Si4O5N2 on (001) silicon, O atom (bonded to 2 Si at 1.62 to 1.67 Å with an angle of 129°; 1.9 Å from the defect's centre; 5.2 Å into the amorphous Si4O5N2 from the other interface) at a Si dangling bond (backed by two N and one O) with added F (charge 0; 4.1 Å into the amorphous Si4O5N2 from the interface) in a stack by r2SCAN ΔSCF on HSE06 geometries (remark: atoms' shifts narrowly missed their lab check; one small model of the interface) => core-level O 1s binding-energy shift (relative to the same atom without the defect) 0.30 eV